Computed values

- single adatom of In at a step of type A (square microfacet) on Co(0001): transition-state theory on RPBE (remark: the same calculation in r2SCAN+rVV10 missed its lab check on barriers; only a scale, as the barrier is under 3 kT) ledge-diffusion hop rate per path along the step bottom at 250 °C 9.9e+10 s⁻¹, ledge-diffusion hop rate per path along the step bottom at 400 °C 1.8e+11 s⁻¹